DFT results

compound, space group, case, method, remark, result
4H-silicon carbide, -, manganese interstitial, HSE06 hybrid DFT, a lower state may be missing; a charge may not be stable; this method missed its lab check on levels, "E_ZPL (hole capture, initial charge -1) 2.74 eV; structural relaxation energy after a defect of charge -1 captures a hole 0.37 eV; mean phonon energy ħω for hole capture at q = -1 87 meV; lower bound on the electron–phonon coupling strength (Huang–Rhys S) for hole capture at defect charge -1 4.3; classical activation barrier to radiationless hole capture at a centre of charge -1 3.80 eV; luminescence band maximum for radiative capture of a hole by the defect with charge -1 2.37 eV"
zinc-blende GeSi, F-43m, tungsten interstitial, DD-RSH-CAM, a lower state may be missing; this method missed its lab check on levels, "zero-phonon energy for electron capture at a centre of charge +1 0.74 eV; Franck–Condon relaxation energy on electron trapping by the +1 charge state 0.09 eV; mean phonon energy of the q → q − 1 electron-capture transition with q = +1 31 meV; HR factor S, lower limit (e⁻ capture, charge state +1) 3.0; classical activation energy for non-radiative electron capture by a centre of charge +1 1.15 eV; free-to-bound emission peak (radiative electron capture, initial q = +1) 0.65 eV"